DFT results

1. AgZn₂AlSe₄ (I-42m, tetragonal), (100) facet, 8.6 Å thick layer: HSE theoretical bandgap 2.04 eV
2. Ga₂MnWO₈ (Cmmm, orthorhombic): HSE theoretical bandgap 1.89 eV
3. HfRuSi (Pnma), (100) surface, 15.9 Å film: WC theoretical bandgap 0.00 eV
4. TaTi2Si3 (P2/m), (100) surface, 5.6 Å film: r²SCAN theoretical bandgap 0.00 eV
5. GeSiC₂ (Ama2, orthorhombic), (100) facet, 13.2 Å thick layer: HSE (remark: doubtful: the cells may differ in a second way, such as a distortion that only some of them made, so their differences needn't come from the stated change) theoretical bandgap 0.00 eV
6. RbHgTlCl6 (P312), (11-20) surface, 3.4 Å film: HSE theoretical bandgap 4.13 eV
7. RuCoGa2 (Fm-3m), (110) surface, 8.3 Å film: HSE theoretical bandgap 0.00 eV
8. La₃AgO₆ (P2/m, monoclinic): HSE theoretical bandgap 2.55 eV
9. TaNbCo₆ (P4/mmm, tetragonal): MS1 theoretical bandgap 0.00 eV
10. Sc₈AgAu₃Hg₂Al₂ (Cm, monoclinic): HSE12 theoretical bandgap 0.00 eV
11. ScPtSn, (10-10)-oriented slab, ca. 8 Å thick, outermost platinum exchanged for nickel: HSE theoretical bandgap 0.00 eV
12. CuPN₂ (Fdd2, orthorhombic): HSE theoretical bandgap 3.31 eV
13. La2PdNiCu (P21/m), (001) surface, 14.0 Å film: HSEsol theoretical bandgap 0.00 eV
14. MgCd₃S₂Te₂ (Cm, monoclinic), (010) facet, 4.3 Å thick layer: HSE theoretical bandgap 3.20 eV
15. Cu₈AgPd₅In₆Sn₄ (Pm, monoclinic): HSE theoretical bandgap 0.00 eV
16. Hf₂CN₄ (P-3m1, trigonal), (10-11) facet, 11.3 Å thick layer: HSE theoretical bandgap 3.79 eV